At the optB88-vdW level, Va_Ba× in Ba2BiSb2 (barium bismuth antimonide) (space group No. 12) (25-atom cell, from the pure elements) shows a ΔE_f of 3.37 eV.
At the GGA-PBEsol level, L10 GaTi shows a cell parameter a of 2.777 angstrom and a cell length c of 3.913 angstrom.
At the GGA-PBEsol level, pyrite-type iron diselenide (001) (8.6 Å film) (remark: doubtful) shows an electron affinity χ of 4.51 eV.
At the GGA-PBEsol level, VTiGeSi3 (100) (space group No. 5) (6.2 Å film) shows an E_vac − E_F of 4.34 eV.
At the GGA-PBE level, Va_P× in chalcopyrite SnMgP2 (32-atom cell, from the pure elements) shows a ΔE_f of 1.77 eV.
According to GGA-PBEsol, CsAgO (cesium silver oxide) (space group No. 139) has a calculated largest gap near E_F of 1.417 eV and a calculated electronic gap between occupied and empty levels of 1.417 eV.
At the DFT-LDA level, Va_Cr× in cadmium chromium selenide spinel (28-atom cell, from the pure elements) (remark: doubtful: it includes the strain energy of another functional's geometry) shows a ΔE_f of 2.85 eV.
At the GGA-PBE level, MnP-type platinum monogermanide (010) (7.5 Å film) shows a DOS near E_F (about ±0.4 eV) of 0.491 states/eV per atom.